the Mg-La-Pd compound Mg2La2Pd [#139] was studied in PET-MAD-S 1.6 (machine-learned potential), where its softest optical mode frequency at q = 0 (negative if unstable) equals 37.32 cm⁻¹.
MgAg2SiS4 [I-4] was studied in DFT (r2SCAN), where its D_calc equals 3.811 g/cm^3, its mean nearest-neighbour (NN) spacing equals 2.279 Å, its unit cell dimension a equals 5.704 Å, its c-axis length equals 10.62 Å and its avg. NN distance at the Si site (4 neighbors) equals 2.133 Å.
Al2NP [#160] was studied in vdW-DF-C09, where its heat of formation equals -0.80 eV per atom.
the Y-Ti-Nb-Ir compound YTiNbIr2 [#119] was studied in PET-OMat-S (machine-learned potential) (remark: without LO-TO splitting), where its highest phonon wavenumber at q = 0 (without LO–TO splitting) equals 274 cm⁻¹.
half-Heusler NbRuSb was studied in PET-OMat-S+D3(BJ) (machine-learned potential), where its volume equals 19.2 Å³ per atom.
Ti3Sn2S5Se5 [#156] was studied in rVV10, where its volume equals 22.9 Å³ per atom.
Within PET-MAD-S 1.6 (machine-learned potential), ZrGe2O6 [#162] is found to have an elastic modulus C44 of 140.1 GPa, a Hill-averaged Poisson ratio of 0.273, a longitudinal wave velocity of the polycrystalline aggregate of 8.072 km s⁻¹, an isotropic aggregate V_S of 4.508 km s⁻¹ and an elastic Debye temperature θ_D of 683.0 K.
Within vdW-DF-cx, Pt2LiB [P-3m1] is found to have a computed VBM–CBM gap of 0.00 eV.
BiSbSSe2 [#156] was studied in DFT (LDA), where its computed direct band gap equals 0.146 eV.
Within TM, Ni2GeO6 [C2/m] (on the lattice of Pd2GeO6) is found to have a computed direct band gap of 1.046 eV.
Within DFT (r2SCAN), CdGeAsSb [#9] is found to have a volume of 28.3 Å³ per atom.
the Rh-Zr-Cd compound Rh2Zr3Cd [#69] was studied in hybrid DFT (HSE06), where its elastic Debye temperature θ_D equals 266.6 K.
Hf4RhZn [P4/mmm] (+3% biaxial strain in the (001) plane) was studied in MACE-MPA-0 (machine-learned potential), where its energy relative to the unstrained structure equals 15.90 meV/atom and its average of the two in-plane principal stresses (tension taken as positive) equals 4.623 GPa.
Within DFT-PBEsol, In3AlSbP3 [#6] is found to have a volume of 26.0 Å³ per atom.
VTaCB [#187] was studied in DFT (LDA), where its electronic density of states near the Fermi level (within about 0.2 eV) equals 0.348 states/eV per atom and its Fermi-surface average of v_F equals 4.255 10⁵ m/s.
CsKPbF6 [P3m1] was studied in vdW-DF3-opt2 (remark: doubtful), where its hole conductivity effective mass (directional harmonic mean) equals 4.722 m0.